DFT results

formula; case; functional; remark; energy relative to the wurtzite phase [meV per formula unit]
rs-Al0.67Sc0.33N with 4.17 cation% Ca and 4.17 cation% Si; σ = 0, single SQS configuration, Al28Sc16Si2Ca2N48; r2SCAN meta-GGA; the same calculation in r2SCAN+rVV10 missed its lab check; 182.4
zinc blende GaN doped with 12.5% Sc on the cation sites; σ = 0, single SQS configuration, Ga42Sc6N48; HSE06 on r²SCAN+rVV10 geometries; not checked against measurements; 34.0
rock salt GaN with Sb on 8.33% of the cation sites; stress-free, one quasi-random Ga44Sb4N48 cell; DFT-LDA; "the same calculation in r2SCAN+rVV10 missed its lab check; a structure has almost no gap, so the k-mesh may be too coarse"; 772.3
Al0.83Sc0.17N:Y (2.08 cat%), layered hexagonal structure with the layers fixed flat; σ = 0, single SQS configuration, Al39Sc8YN48; DFT (PBEsol); not checked against measurements; 107.9